Calculated properties

| Crystal | Space group | Method | Interband ε<sub>2</sub> averaged over 800–2500 nm |
|---|---|---|---|
| Zr2MnFe | P4/mmm | DFT (r2SCAN) | 22 |
| Ga<sub>3</sub>NiCa<sub>3</sub>Si<sub>2</sub> | P-62m | DFT (r2SCAN) | 24 |
| Zn<sub>4</sub>Zr<sub>5</sub>Mg | P4/mmm | DFT (r2SCAN) | 32 |
| Fe<sub>4</sub>V | I4/m | DFT (r2SCAN) | 37 |
| AlInZr<sub>6</sub> | P4/mmm | DFT (r2SCAN) | 50 |
| AlZn<sub>3</sub>Au<sub>4</sub> | I4/mmm | DFT (r2SCAN) | 18 |
| rutile RuO<sub>2</sub> | - | DFT (r2SCAN) | 19 |
| ZnAg<sub>3</sub> | P6<sub>3</sub>/mmc | DFT (r2SCAN) | 24 |
| Cr<sub>2</sub>TiB<sub>2</sub> | I4/mmm | DFT (r2SCAN) | 40 |
| Ga<sub>2</sub>Ni<sub>2</sub>Mg | P4/mbm | DFT (r2SCAN) | 36 |
| PtIrVTa | Pmmm | DFT (r2SCAN) | 34 |
| AlHf<sub>2</sub>Ge<sub>3</sub> | Amm2 | DFT (r2SCAN) | 29 |